Ag2Sn5 (space group C2/m) by r2SCAN => density of states within about 0.2 eV of the Fermi level 0.438 states/eV per atom
Co₈Ir (space group I4/mmm) by r2SCAN => net moment 1.79 μB per atom
BAl₃Sb₂As₂ (space group Cmm2) by PBEsol => energy of formation -0.01 eV per atom
Pd₈Pt₂Mn (space group C2/m), magnetic moments reversed on every other (110) plane by PBEsol => density of states within about 0.4 eV of the Fermi level 1.338 states/eV per atom, largest spin moment on one atom 3.868 μB, energy relative to the ferromagnetic start -17.49 meV per Mn atom
MnFe6Pt (space group Pmm2), on the lattice of MnFe6Ni by PBEsol => net moment 1.94 μB per atom
ZrMoSi2C4 (space group P3m1) by HISS => density of states within about 0.2 eV of the Fermi level 0.134 states/eV per atom
V₂La₂B₃ (space group C2/m) by PET-OMat-S (machine-learned potential) => volume 18.3 Å³ per atom
Sb₅Ga₃N₄As₄ (space group R3m) by r2SCAN => density 5.434 g/cm³, mean distance to the nearest neighbour 2.325 Å, lattice constant a 3.842 Å, lattice constant c 84.17 Å, mean distance from the Sb site to its first shell of neighbours 2.442 Å
Fe₂MnScC (space group P4/mmm) by OFR2 => calculated band gap 0.00 eV
AlGa₇TeSe₇ (space group P3m1), -1% axial strain in the [11̄00] direction by HSE06+D3 => calculated smallest direct gap 1.499 eV, energy relative to the unstrained cell 0.364 meV/atom, uniaxial stress, positive in tension -0.963 GPa
AgC4N3 (space group Ima2), at 2 GPa by HSE06+D3(BJ) => calculated band gap 4.57 eV
RhCa₂O₄ (space group I4/mmm) by LAK => net moment 0.15 μB per atom